Calculated properties

## Zr4Al3 in P6/mmm
PBEsol + Boltzmann transport results
remark: the same calculation in r2SCAN missed its lab check
phonon-limited electrical resistivity along a at 295 K: 33.0 uOhm cm
c-axis phonon-limited resistivity at 295 K: 16.2 uOhm cm
direction-averaged phonon-limited resistivity at 295 K: 24.6 uOhm cm

## NaTl-type LiCd in Fd-3m
PBEsol + Boltzmann transport with electron-phonon scattering results
remark: the same calculation in r2SCAN missed its lab check
phonon-limited electrical resistivity at 295 K: 7.82 uOhm cm
carrier mean free path of the electrons at 295 K, as the ρλ product over the electron-phonon resistivity: 12.7 nm

## hexagonal close-packed Zn
RPBE + Boltzmann transport results
phonon-limited electrical resistivity along a at 295 K: 7.31 uOhm cm
c-axis phonon-limited resistivity at 295 K: 10.3 uOhm cm
direction-averaged phonon-limited resistivity at 295 K: 8.10 uOhm cm

## 2H Cu3Al martensite, a < b setting
RPBE + Boltzmann transport results
remark: the same calculation in r2SCAN missed its lab check
phonon-limited electrical resistivity along a at 295 K: 3.91 uOhm cm
electrical resistivity due to phonon scattering at 295 K, current along b: 5.63 uOhm cm
c-axis phonon-limited resistivity at 295 K: 5.63 uOhm cm
direction-averaged phonon-limited resistivity at 295 K: 4.91 uOhm cm